MgHfPd2 [Fm-3m, no. 225] | rVV10 | volume: 18 Å³ per atom
FeCo2AlC [P4/mmm], +2% biaxial strain in the (100) plane | hybrid DFT (HSE06) (remark: doubtful: the reference from which the result counts may be unsound) | energy relative to the unstrained cell: -24.31 meV/atom | mean in-plane stress, positive in tension: 5.047 GPa